Computed values

r2SCAN+U gives cubic NpCa6O8 (Fm-3m) a field gradient Vzz (Ca) of 0.97 ×10²¹ V/m², a field gradient's asymmetry (Ca) of 0.75, a quadrupole coupling size (Ca) of 0.958 MHz, a highest NQR line (Ca) of 0.193 MHz and a field gradient Vzz (Np) of 0.00 ×10²¹ V/m².
r2SCAN gives tetragonal Al2Au2La (I4/mmm) a field gradient Vzz (La) of 9.76 ×10²¹ V/m², a field gradient's asymmetry (La) of 0.00, a quadrupole coupling size (La) of 48.6 MHz, a highest NQR line (La) of 10.4 MHz, a field gradient Vzz (Al) of -1.00 ×10²¹ V/m² and a field gradient's asymmetry (Al) of 0.00.
r2SCAN+rVV10 predicts that monoclinic TaInOI4 (C2) has a field gradient Vzz (In) of -1.09 ×10²¹ V/m², a field gradient's asymmetry (In) of 0.41, a quadrupole coupling size (In) of 20.4 MHz, a highest NQR line (In) of 3.35 MHz, a field gradient Vzz (Ta) of -65.0 ×10²¹ V/m² and a field gradient's asymmetry (Ta) of 0.04.
r2SCAN gives Sc4IrCu3 (P4/mmm) a field gradient Vzz (Sc) of 1.17 ×10²¹ V/m², a field gradient's asymmetry (Sc) of 0.61, a quadrupole coupling size (Sc) of 6.21 MHz and a highest NQR line (Sc) of 1.28 MHz.
r2SCAN predicts that triclinic Bi2SrB4O10 (P-1) has a field gradient Vzz (Sr) of -3.62 ×10²¹ V/m², a field gradient's asymmetry (Sr) of 0.63, a quadrupole coupling size (Sr) of 26.7 MHz and a highest NQR line (Sr) of 4.30 MHz.
r2SCAN gives orthorhombic RuNb3Ta2 (Cmmm) a field gradient Vzz (Ru) of -3.26 ×10²¹ V/m², a field gradient's asymmetry (Ru) of 0.48, a quadrupole coupling size (Ru) of 36.3 MHz and a highest NQR line (Ru) of 10.5 MHz.
r2SCAN predicts that triclinic Ga2Sc13 (P-1) has a field gradient Vzz (Ga) of -2.57 ×10²¹ V/m², a field gradient's asymmetry (Ga) of 0.32, a quadrupole coupling size (Ga) of 10.6 MHz and a highest NQR line (Ga) of 5.41 MHz.
r2SCAN gives monoclinic Y6GeC2Se3 (C2/m) a field gradient Vzz (Ge) of 5.23 ×10²¹ V/m², a field gradient's asymmetry (Ge) of 0.52, a quadrupole coupling size (Ge) of 24.8 MHz, a highest NQR line (Ge) of 4.04 MHz, a field gradient Vzz (C) of -0.34 ×10²¹ V/m² and a field gradient's asymmetry (C) of 0.76.